Simulation summary

formula  symmetry  system  theory  result
h-BN  -  V_B, experimental lattice parameters, q = -2, S = 1/2, approximately Cs symmetry  DD-PBE0 on HSE06 geometries  total spin population on the B atoms 0.01 electrons; total spin population on the N atoms 0.99 electrons
quartz (SiO₂)  P3₂21  nearest-neighbor N_O–B_Si pair, charge state -1, total spin 1/2, approximate point group C1  DD-PBE0 on HSE06 geometries  total spin population on the B atoms 0.00 electrons; total spin population on the N atoms 0.89 electrons; total spin population on the O atoms 0.09 electrons; total spin population on the Si atoms 0.02 electrons